According to r2SCAN+U, rutile-type NiF2 (for T = 300 K) has a frequency at 50% cumulative lattice thermal conductivity for 100 nm grains of 126 cm⁻¹ and a frequency at 90% cumulative lattice thermal conductivity for 100 nm grains of 237 cm⁻¹.